Calculated properties

Formula  Space group  Method  Remark  ΔH_mix relative to Ba2AlBiO6 (Fm-3m) and Pb2AlBiO6 (Fm-3m) [meV atom⁻¹]
BaPbAlBiO6  F-43m  BLYP+D3(BJ)  doubtful: the cell and its end members may not have kept one structure  0.148